{"compound": "BaCoSb2", "space_group": "Cmcm", "method": "r2SCAN+rVV10", "net moment [μB/atom]": 0.00}
{"compound": "TmAgHfS4", "space_group": "Imma, no. 74", "method": "r2SCAN meta-GGA", "hole mass (along a) [m_e]": 0.28, "hole mass (along c) [m_e]": 0.77, "hole mass (along b) [m_e]": 2.3}
{"compound": "Yb2Pt(BO3)2", "space_group": "P-1", "method": "HSE06 hybrid DFT", "calculated least direct gap [eV]": 1.65}
{"compound": "Cs3ScSb2Te6", "space_group": "C2/m, no. 12", "method": "r2SCAN+rVV10", "energy above hull [meV/atom]": 11, "cohesive energy [eV/atom]": 3.18, "density [g/cm³]": 5.32, "formation energy with spin-orbit coupling [eV/atom]": -0.903}